pristine (0001) surface of hexagonal La2O3, ordered monolayer of the carboxylic acid C9H18O2 (R-COOH → RCOO* + H*, R = octyl, H* on a surface anion), 3.74 molecules per square nanometre, with 2 in the computational cell
functional: rev-vdW-DF2
remark: this kind of calculation missed its lab check; such tilts were far too large; includes a rearrangement of the surface
average cant angle of the tails, measured from the surface normal: 53 degrees

bare rutile TiO2(110), ordered monolayer of the carboxylic acid C7H6O2 (R-COOH → RCOO* + H*, R = phenyl, H* on a surface anion), 3.49 molecules per square nanometre, with 2 in the computational cell
functional: rev-vdW-DF2
remark: this kind of calculation missed its lab check; sensitive to the slab's thickness; such tilts were far too large
average cant angle of the tails, measured from the surface normal: 27 degrees

uncoated AlN(10-10) substrate, ordered monolayer of the carboxylic acid C7H6O2 (R-COOH → RCOO* + H*, R = phenyl, H* on a surface anion), 4.32 molecules per square nanometre, with 2 in the computational cell
functional: rev-vdW-DF2
remark: this kind of calculation missed its lab check; such tilts were far too large
average cant angle of the tails, measured from the surface normal: 25 degrees

bare (001) face of tetragonal W2N adopting the β-Mo2N structure, ordered monolayer of the carboxylic acid C7H6O2 (R-COOH → RCOO* + ½ H2, R = phenyl), 3.64 molecules per square nanometre, with 2 in the computational cell
functional: rev-vdW-DF2
remark: this kind of calculation missed its lab check; such tilts were far too large; a carboxylate has bent over, and binds through its carbon too; a ring has leant over, and binds through its carbons
average cant angle of the tails, measured from the surface normal: 27 degrees

bare Ta(110), ordered monolayer of the amine C6H7N (R-NH2 → RNH2*, R = phenyl), 4.35 molecules per nm², 2 per cell
functional: rev-vdW-DF2
remark: this kind of calculation missed its lab check; such tilts were far too large; not every molecule is bonded to the surface; a ring has leant over, and binds through its carbons
average cant angle of the tails, measured from the surface normal: 65.5 degrees

bare Co(0001), ordered monolayer of the phosphonic acid C7H9O3P (R-PO(OH)2 → RPO3H* + ½ H2, R = benzyl), 3.81 molecules per nm², 2 per cell
functional: rev-vdW-DF2
remark: this kind of calculation missed its lab check; such tilts were far too large
average cant angle of the tails, measured from the surface normal: 47.5 degrees

Si(111), with one OH on each top Si atom, ordered monolayer of the aminosilane C12H29NSi (O-H* + R-SiMe2(NMe2) → O-SiMe2R* + HNMe2, R = octyl), 2.23 molecules per square nanometre, with 2 in the computational cell
functional: rev-vdW-DF2
remark: this kind of calculation missed its lab check; such tilts were far too large
average cant angle of the tails, measured from the surface normal: 55.5 degrees

uncoated GaN(10-10) substrate, ordered monolayer of the carboxylic acid C5H10O2 (R-COOH → RCOO* + H*, R = butyl, H* on a surface anion), 4.06 molecules per square nanometre, with 2 in the computational cell
functional: rev-vdW-DF2
remark: this kind of calculation missed its lab check; such tilts were far too large
average cant angle of the tails, measured from the surface normal: 48 degrees

clean Al(111), ordered monolayer of the amine C18H39N (R-NH2 → RNH2*, R = octadecyl), 4.15 molecules per square nanometre, with 2 in the computational cell
functional: rev-vdW-DF2
remark: this kind of calculation missed its lab check; such tilts were far too large
average cant angle of the tails, measured from the surface normal: 43.5 degrees

bare RuAl(110), ordered monolayer of the alkyne C10H18 (R-C≡CH → RCC* + ½ H2, R = octyl), 3.19 molecules per nm², 2 per cell
functional: rev-vdW-DF2
remark: this kind of calculation missed its lab check; r2SCAN+rVV10's magnetism here may be an artefact; such tilts were far too large
average cant angle of the tails, measured from the surface normal: 58 degrees

uncoated TiN(100) substrate, ordered monolayer of the carboxylic acid C13H23F3O2 (R-COOH → RCOO* + ½ H2, R = 12,12,12-trifluorododecyl), 3.2 molecules per square nanometre, with 2 in the computational cell
functional: rev-vdW-DF2
remark: this kind of calculation missed its lab check; such tilts were far too large
average cant angle of the tails, measured from the surface normal: 55 degrees

clean Cu(100), ordered monolayer of the alcohol C8H18O (R-OH → RO* + ½ H2, R = octyl), 4.51 molecules per square nanometre, with 2 in the computational cell
functional: rev-vdW-DF2
remark: this kind of calculation missed its lab check; such tilts were far too large
average cant angle of the tails, measured from the surface normal: 37 degrees

bare rutile GeO2(110), ordered monolayer of the thiol C6H6S (R-SH → RS* + H*, R = phenyl, H* on a surface anion), 4.2 molecules per square nanometre, with 3 in the computational cell
functional: rev-vdW-DF2
remark: this kind of calculation missed its lab check; sensitive to the slab's thickness; such tilts were far too large; not every molecule is bonded to the surface; protons moved, so the layer isn't quite the equation's product
average cant angle of the tails, measured from the surface normal: 61.7 degrees

clean Pt(111), ordered monolayer of the phosphonic acid C12H24F3O3P (R-PO(OH)2 → RPO3H* + ½ H2, R = 12,12,12-trifluorododecyl), 4.28 molecules per square nanometre, with 2 in the computational cell
functional: rev-vdW-DF2
remark: this kind of calculation missed its lab check; such tilts were far too large
average cant angle of the tails, measured from the surface normal: 38.5 degrees

clean Nb(110), ordered monolayer of the thiol C18H38S (R-SH → RS* + ½ H2, R = octadecyl), 5.21 molecules per square nanometre, with 2 in the computational cell
functional: rev-vdW-DF2
remark: this kind of calculation missed its lab check; such tilts were far too large
average cant angle of the tails, measured from the surface normal: 25.5 degrees

β-Si3N4(0001) surface with 6.0 OH/nm² and 6.0 NH/nm², ordered monolayer of the silanetriol C6H3F5O3Si (O-H* + R-Si(OH)3 → O-Si(OH)2R* + H2O, R = pentafluorophenyl), 4 molecules per square nanometre, with 2 in the computational cell
functional: rev-vdW-DF2
remark: this kind of calculation missed its lab check; such tilts were far too large; the silanes aren't cross-linked
average cant angle of the tails, measured from the surface normal: 28 degrees

bare tetragonal SrTiO3(001), SrO-ended, ordered monolayer of the alcohol C8H18O (R-OH → RO* + H*, R = octyl, H* on a surface anion), 4.95 molecules per square nanometre, with 3 in the computational cell
functional: rev-vdW-DF2
remark: this kind of calculation missed its lab check; such tilts were far too large
average cant angle of the tails, measured from the surface normal: 32.3 degrees

uncoated RuO2(110) substrate, ordered monolayer of the phosphonic acid C4H11O3P (R-PO(OH)2 → RPO3H* + H*, R = butyl, H* on a surface anion), 5.1 molecules per square nanometre, with 2 in the computational cell
functional: rev-vdW-DF2
remark: this kind of calculation missed its lab check; r2SCAN+rVV10's magnetism here may be an artefact; such tilts were far too large; not every molecule is bonded to the surface; a proton has passed between the heads, so the equation gives their average form; without spin, though the layer may be magnetic
average cant angle of the tails, measured from the surface normal: 23.5 degrees

uncoated ZrN(100) substrate, ordered monolayer of the amine C6H7N (R-NH2 → RNH2*, R = phenyl), 3.82 molecules per square nanometre, with 2 in the computational cell
functional: rev-vdW-DF2
remark: this kind of calculation missed its lab check; such tilts were far too large
average cant angle of the tails, measured from the surface normal: 54.5 degrees

bare wurtzite ZnO(10-10), ordered monolayer of the alcohol C4H10O (R-OH → RO* + H*, R = butyl, H* on a surface anion), 4.47 molecules per nm², 3 per cell
functional: rev-vdW-DF2
remark: this kind of calculation missed its lab check; such tilts were far too large; protons moved, so the layer isn't quite the equation's product
average cant angle of the tails, measured from the surface normal: 48 degrees

clean Ag(111), ordered monolayer of the phosphonic acid C7H9O3P (R-PO(OH)2 → RPO3H* + ½ H2, R = benzyl), 4.63 molecules per square nanometre, with 2 in the computational cell
functional: rev-vdW-DF2
remark: this kind of calculation missed its lab check; such tilts were far too large
average cant angle of the tails, measured from the surface normal: 21.5 degrees

uncoated NiAl(110) substrate, ordered monolayer of the phosphonic acid C8H19O3P (R-PO(OH)2 → RPO3* + H2, R = octyl), 3.46 molecules per square nanometre, with 2 in the computational cell
functional: rev-vdW-DF2
remark: this kind of calculation missed its lab check; such tilts were far too large; the molecules pull a cation off the surface, and may etch it
average cant angle of the tails, measured from the surface normal: 49 degrees